| crystal | system | theory | remark | Hf 4f7/2 binding energy shift relative to the substrate peak [eV] |
|---|---|---|---|---|
| bare monoclinic HfO2(-111) | Hf atom (in C9H24HfN3; bonded to 3 N, and to 3 O of the surface) of the adsorbed product of the step Hf(NEtMe)4 → Hf(NEtMe)3* + NEtMe*, coverage 0.76 per nm² | PBEsol ΔSCF on r2SCAN+rVV10 geometries | its lab check passed, but had no case like this; the product may have lower forms; less sure for a transition metal in a compound | -0.38 |